Calculated properties

Formula  Space group  Case  Functional  Remark  Result
a-HfO2 dosed with 10.0 HCl per nm², starting from the bare surface  -  recoil ejection of HCl from the surface, HCl launched outward along the normal with 0.4014 eV, all its atoms at one velocity, no covalent anchoring, Cl sitting 1.31 Å lower than the highest atom, cell area 1.19 nm², 0 K, one run  r²SCAN molecular dynamics  may be off, as the trajectory didn't conserve energy well; a learned potential made the glass  potential energy gain after 35.8 fs 0.05 eV; potential energy gain after 74.8 fs 0.13 eV; potential energy gain after 119.8 fs 0.18 eV; potential energy gain after 169.3 fs 0.22 eV; potential energy gain after 224.8 fs 0.24 eV; potential energy gain after 286.3 fs 0.26 eV
Si0.5Ge0.5(100)-2×1 with one Cl saturating the dangling bond of each dimer atom  -  etch step (*Si)GeCl3 + *Si-Cl → *Si-*Si + GeCl4(g), where the two that stay were already bonded before the step (GeCl4 leaving, with a neighbour's Cl; once the site has reacted with 2 HCl), Ge site, reactant r(Ge-Cl) = 2.15, 2.16, 2.16 Å and r(Ge-Si) = 2.45 Å, rupture of the 2.45 Å bond, A_cell = 1.22 nm²  RPBE//r²SCAN+rVV10  r2SCAN+rVV10 missed its lab check on barriers; a higher saddle may lie on the way; includes the strain of a crowded layer; one random arrangement of the alloy; the saddle covers only part of the step  E_act 0.16 eV; overall reaction barrier, taken as the greatest climb from any state to a later one on the energy profile including desorption 0.16 eV
pristine (001) facet of C54-type TiSi2  -  O atom (bonded to C and Si; one of 2 alike) of intact adsorbed Si(OEt)4, adsorbed at an areal density of 0.64/nm²  r²SCAN+rVV10  the thin slab distorts; the surface is metastable, as it has a lower form  d_O-C 1.42 Å; d_O-Si 1.66 Å; vertical distance above the highest heavy atom of the adsorbate-free surface 3.6 Å
silicon carbide  F-43m, No. 216  Mg_Si at the C core of the 90° Shockley partial dislocation, Burgers vector 1/6⟨112⟩, line along ⟨110⟩, glide plane (111), core structure: glide set, with the double-period reconstruction, one defect per 12.3 Å of line  HSE06 on r²SCAN geometries  the same calculation in r2SCAN missed its lab check in Si  defect–dislocation binding energy at EF = EV + 0.55 eV, positive for attraction 2.05 eV; defect–dislocation binding energy at EF = EV + 2.23 eV, positive for attraction 1.10 eV
amorphous SiOₓ with x = 1.5 (modelled as Si44O66)  -  one Ar atom, at one cell's lowest site, centred 3.26 Å from the nearest atom of the undisturbed glass, closest contact Ar to O 3.27 Å  PBE0-D3(BJ) on r²SCAN+rVV10 geometries  not checked against measurements; the glass is a bond-switching model  gas insertion energy E_ins (w.r.t. the free gas, negative for binding) -0.21 eV
clean Ni(111)  -  ordered monolayer of the phosphonic acid C12H27O3P (R-PO(OH)2 → RPO3* + H2, R = dodecyl)  BEEF-vdW on rev-vdW-DF2 geometries  not checked against measurements; a small difference, which magnifies errors  differential reaction energy per molecule from 3.21 to 3.85 molecules/nm² (negative = favorable) 0.8 eV; differential reaction energy per molecule from 3.85 to 4.81 molecules/nm² (negative = favorable) -1.2 eV
substitutional zinc (Zn_Hf) near the interface in an amorphous HfO2-on-InGa3Zn2O8 stack, both layers amorphous  -  site in the amorphous HfO2 film, 1.3 Å off interface 2, CN = 6 (O)  DFT-HSE06  one site in one model; a metastable level; this method missed its lab check  thermodynamic charge-state transition energy (0/-1) measured from the valence band top of amorphous InGa3Zn2O8 1.22 eV; conduction band minimum of amorphous InGa3Zn2O8 minus the (0/-1) charge transition level 1.64 eV; thermodynamic charge-state transition energy (0/-1) measured from the valence band top of amorphous HfO2 1.14 eV; conduction band minimum of amorphous HfO2 minus the (0/-1) charge transition level 4.41 eV
vapor-phase HF addition to MoOCl4 producing Mo(OH)Cl4F  -  -  CCSD(T)//ωB97X-D3(BJ)  not checked against measurements; its basis overbinds saddles with such heavy atoms, so the barrier is probably too low  Δ‡H at 298 K (singlet PES, referenced to separated reactants) 120.5 kJ mol⁻¹
zinc blende aluminum phosphide  F-43m, No. 216  Cu at the Al position (CuAl)  r²SCAN with HSE06 band edges  a further charge may be stable; this method missed its lab check  q_max (stable charge states) 0.00 e; lowest thermodynamically stable charge state -2 e
oxidation of SiH2(OH)-SiH3 (a cluster analogue of silicon) at its Si-Si linkage by H2O2 plus HF in aqueous media  -  stepwise oxidation mechanism, with 3 additional explicit waters, etchant as a preformed complex at 1 M  r²SCAN-D4/SMD//B3LYP-D4  this method missed its lab check  ΔG‡ at 25 °C (maximum rise in G from the reactants or any prior minimum) 53.4 kJ mol⁻¹; decadic logarithm of the Eyring–Polanyi rate per bond in s⁻¹ at 25 °C with the pre-formed etchant complex at 1 mol dm⁻³ 3.4
aqueous Ge-O scission with HF as the etching species (Ge(OH)3-OSiH3 cluster for SiGe oxide)  -  no further explicit waters, etchant at 1 mol/L, associative path  ωB97M-V/SMD//B3LYP-D4  this method missed its lab check  gas-phase electronic energy term in the Gibbs free energy barrier ΔG‡ at 25 °C 66.2 kJ mol⁻¹; continuum solvation correction ΔΔG_solv to the free-energy barrier at 25 °C 22.8 kJ mol⁻¹; contribution of the zero-point energy change to the free energy of activation at 25 °C -10.5 kJ mol⁻¹; ΔH_therm contribution to ΔG‡(25 °C) -3.3 kJ mol⁻¹; entropic barrier −TΔS‡ at 25 °C 7.0 kJ mol⁻¹
Al interstitial in a-As2Se3  -  mean over the most stable site of each cell  DD-PBE0 on r²SCAN geometries  not checked against measurements; a learned potential made the glass; the guest binds to a flaw of the glass in some cells; a charge between them is left out, as it didn't stay on the guest  charge-state transition level (3+/+) referenced to the VBM 0.31 eV